Simulation summary

r2SCAN+rVV10 on rescaled PBEsol geometries predicts that the (7 1̄ 1) surface plane of Co [Fm3̄m, No. 225] (non-reconstructed, misoriented from the (100) plane) (remark: not checked against measurements) has a work function Φ of 4.4 eV.
DFT (r2SCAN) predicts that cleavage along a (101̄0) plane doped with V at Ta sites in TaN [P6̄m2, No. 187] (WC-type structure, 2.95 V per nm² or 1 per 4 primitive cells of the plane, neutral cell, cut between atomic planes 1.70 Å apart, with N outermost on one side and Ta on the other, with V on the relaxed surface after cleaving) (remark: r2SCAN probably overstates the clean faces' magnetism; the clean faces are a reconstruction, which may need heat to form) has a work function Φ (of the face with V, on the side cut with Ta outermost) of 3.9 eV.